First-principles data

Task: estimate the r²SCAN+U result for CoGd2BaO5 (Immm, no. 71).
Answer: shortest Co–O bond length 1.89 Å, shortest Gd–O bond length 2.28 Å and shortest Ba–O bond length 2.92 Å